First-principles data

MgSnN2 (space group #160) (+3% uniaxial strain along [0001]) was studied in PBE, where its energy relative to the unstrained cell equals 7.718 meV/atom and its uniaxial stress, positive in tension equals 5.717 GPa.

Within GFN1-xTB (tight binding), B1 SiC (+2% biaxial strain in the (001) plane) is found to have an energy relative to the unstrained cell of 10.56 meV/atom and a mean in-plane stress, positive in tension of 8.701 GPa.

W2S3Se (space group #164) (+1.2% biaxial strain in the (0001) plane) was studied in SevenNet-0+D3(BJ) (machine-learned potential), where its energy relative to the unstrained cell equals 4.335 meV/atom and its mean in-plane stress, positive in tension equals 3.128 GPa.

Within PET-OMat-S (machine-learned potential), Ni3Cu3Sn2 (space group Pm) (+3% biaxial strain in the (001) plane) is found to have an energy relative to the unstrained cell of 15.68 meV/atom and a mean in-plane stress, positive in tension of 5.942 GPa.